When GaSc2BN4 (space group Pm) (on the lattice of GaAl2BN4) is calculated with DFT-r2SCAN, the orientationally averaged effective hole mass (harmonic average) is 1.354 m_e.
We ran LAK on TiO<sub>2</sub>-II (under uniaxial strain of -0.8% in the [001] direction) and found that its orientationally averaged effective hole mass (harmonic average) is 1.171 m_e, its energy difference ΔE with respect to the unstrained lattice is 0.876 meV atom⁻¹ and its uniaxial stress (tension positive) is -2.444 GPa. Experimentally, unstrained TiO2 (anatase, I41/amd) has a hole mass of 0.8 m_e.
When CaSrTi2O6 (space group Pmm2) is calculated with DFT-PBEsol, the orientationally averaged effective hole mass (harmonic average) is 1.299 m_e.
We ran DFT-PBEsol on Mg6WSO12 (space group R-3) (remark: doubtful) and found that its orientationally averaged effective hole mass (harmonic average) is 5.029 m_e.
When PbTi2SnO6 (space group P4/mmm) is calculated with DFT-PBE, the orientationally averaged effective hole mass (harmonic average) is 0.419 m_e.
When Ag3Bi2SbS6 (space group P-3m1) is calculated with DFT-PBE (remark: doubtful: the gap is so narrow that the bands may be inverted), the orientationally averaged effective hole mass (harmonic average) is 0.289 m_e.
When GaInLi<sub>2</sub>O<sub>4</sub> (space group P2/m) is calculated with PW91 (remark: doubtful), the orientationally averaged effective hole mass (harmonic average) is 1.265 m_e.
When Tl<sub>3</sub>AsSe<sub>3</sub> (space group R3m) is calculated with rSCAN, the orientationally averaged effective hole mass (harmonic average) is 0.440 m_e.
When W3MoTe8 (space group P-6m2) is calculated with DFT (LDA) (remark: doubtful), the orientationally averaged effective hole mass (harmonic average) is 1.286 m_e.
When Zn<sub>3</sub>S<sub>2</sub>Se (space group P3m1) (+2.4% biaxial (11-20) strain at constant perpendicular cell length) is calculated with PBE+D3(BJ), the orientationally averaged effective hole mass (harmonic average) is 0.320 m_e, the energy difference ΔE with respect to the unstrained lattice is 12.02 meV atom⁻¹ and the mean in-plane normal stress in the tension-positive convention is 3.647 GPa.
We ran DFT-PBE on Pb2SnTiO6 (space group P4/mmm) (remark: doubtful) and found that its orientationally averaged effective hole mass (harmonic average) is 0.507 m_e.
We ran DFT-PBE on Al<sub>2</sub>InScN<sub>4</sub> (space group P3m1) (biaxially strained by -0.75% in the (11-20) plane) and found that its orientationally averaged effective hole mass (harmonic average) is 0.740 m_e, its energy difference ΔE with respect to the unstrained lattice is 1.332 meV atom⁻¹ and its mean in-plane normal stress in the tension-positive convention is -2.073 GPa.
When Mg2ZnO3 (space group P-3m1) (+3% uniaxial strain along [0001]) is calculated with revPBE+D3(BJ), the orientationally averaged effective hole mass (harmonic average) is 1.072 m_e, the energy difference ΔE with respect to the unstrained lattice is 7.560 meV atom⁻¹ and the uniaxial stress (tension positive) is 8.842 GPa.
When Ti<sub>2</sub>Li<sub>4</sub>SiGeO<sub>10</sub> (space group P-4m2) is calculated with DFT-PBEsol, the orientationally averaged effective hole mass (harmonic average) is 1.512 m_e.
When NbAgO<sub>3</sub> (space group Fd-3m) is calculated with DFT-PBE (remark: doubtful), the orientationally averaged effective hole mass (harmonic average) is 1.075 m_e.
We ran r²SCAN+rVV10 on AlInO<sub>3</sub> (space group R3c) and found that its orientationally averaged effective hole mass (harmonic average) is 2.780 m_e.